Calculated properties

Q: What does r²SCAN give for VW₃Si₈ (Cmmm)?
A: The ρ is 8.661 g/cm^3, the nearest-neighbor distance averaged over all atoms is 2.568 angstrom, the unit-cell edge length a is 6.367 angstrom, the length of lattice vector b is 15.59 angstrom, the c-axis lattice parameter is 3.196 angstrom and the ⟨d_NN⟩ (V site, 10-fold coordination) is 2.563 angstrom.

Q: What does r²SCAN give for SnMgCu₂STe₃ (Cm)?
A: The ρ is 5.201 g/cm^3, the nearest-neighbor distance averaged over all atoms is 2.457 angstrom, the unit-cell edge length a is 8.551 angstrom, the length of lattice vector b is 8.561 angstrom, the c-axis lattice parameter is 7.319 angstrom and the angle β between the conventional lattice vectors a and c is 125.3 °.